| Formula | System | Method | Shortest bond of O (at its best place at the wall) [Å] | Bader charge of O (at its best place at the wall) [e] | Shortest bond of O (in its preferred domain) [Å] | Bader charge of O (in its preferred domain) [e] |
|---|---|---|---|---|---|---|
| V_Al–O_N complex at the 180° (10-10) domain wall in wurtzite AlN | zigzag 180° wall of IDB* type, supercell charge -2, defect coordinates (0.333, 0.667, 0), (0.333, 0.667, -0.5) in the cell of the non-polar parent, A = 93 Å² per defect | r²SCAN+rVV10 | 1.82 | -1.77 | 1.81 | -1.76 |